{"compound": "InGaZnO4 in a low-density amorphous state at 5.24 g/cm³", "system": "O atom (bonded to 1 In, 1 Ga and 2 Zn; 3.78 Å from the defect) at interstitial H (charge -1; as a hydroxyl; nearest metals Ga at 2.3 Å, Zn at 2.6 Å, Ga at 2.7 Å, Ga at 3.0 Å and In at 3.6 Å)", "method": "DFT (r2SCAN)", "remark": "such values missed their lab check; a learned potential made the glass; metals trap two of the electrons, and in HSE06 such forms are almost never as stable as charge +1", "¹⁷O QCC (C_Q) [MHz]": 2.94, "quadrupolar asymmetry": 0.18}